Computed values

Formula  System  Functional  Remark  O K-edge absorption onset shift relative to the same atom without the defect [eV]  O K-edge absorption centroid shift relative to the same atom without the defect [eV]
indium zinc oxide (amorphous, 2 In per 1 Zn)  O atom (of a hydroxyl; neighbours Zn at 1.91 Å (which has 4 O), In at 2.30 Å (6 O); H at 0.976 Å; 0.98 Å from the defect) at interstitial H (charge +1; as a hydroxyl; nearest metals Zn at 2.4 Å, In at 2.6 Å, In at 2.8 Å, In at 2.9 Å and In at 3.0 Å)  LAK with a full core hole on r2SCAN geometries  such values missed their lab check; a learned potential made the glass; the structure isn't a minimum in HSE06  1.78  1.43